Q: What does r2SCAN molecular dynamics give for one impact of a neutral 50 eV Ar atom on amorphous SiO2 with free OH at a surface density of 1.4 groups/nm² (incident at 30° from the normal, on a line that passes 1.84 Å from O 1.0 Å below the top and 1.53 Å from O 2.8 Å below the top, slab at 0 K) (remark: not checked against measurements; the slab is thin for this impact; one trajectory, not a mean; a learned potential made the glass)?
A: The kinetic energy of the transmitted Ar is 9.50 eV, the share of its energy that the transmitted Ar keeps is 19.0 %, the exit angle of the transmitted Ar (from the normal) is 44 degrees and the scattering angle of the transmitted Ar (from its incident direction) is 71 degrees.

Task: estimate the r2SCAN molecular dynamics result for one impact of a neutral 75 eV Ar atom on monolayer of MoS2 (incident along the normal, aimed at a point 0.1 Å from the middle of the widest gap between the top atoms, on a line that passes 1.73 Å from S at the top and 1.87 Å from S at the top, slab at 0 K) (remark: not checked against measurements; one trajectory, not a mean).
Answer: kinetic energy of the transmitted Ar 49.99 eV, share of its energy that the transmitted Ar keeps 66.7 %, exit angle of the transmitted Ar (from the normal) 1 degrees and scattering angle of the transmitted Ar (from its incident direction) 1 degrees